cubic tungsten (W) (Im-3m), Fe substituting for W at a ⟨100⟩ edge dislocation, b = ⟨100⟩, line direction ⟨011⟩, slip plane (011), defect spacing of 8.9 Å along the line; PBEsol; distance between Fe and its closest neighboring atom in the bulk: 2.71 Å; Löwdin partial charge of Fe in bulk material: 0.52 e; Hirshfeld μ(Fe), bulk site: 2.18 Bohr magnetons